Simulation summary

Zr2Ir3PtSi4 [#115] | r²SCAN | principal EFG component V_zz at the Zr site 6.58 ×10²¹ V/m² | η_Q(Zr) 0.08 | magnitude of C_Q(Zr) 28.0 MHz | frequency of the uppermost Zr NQR line 8.39 MHz
Ca2Co2Sn2C [#12] | r²SCAN | net spin moment 0.00 μB/atom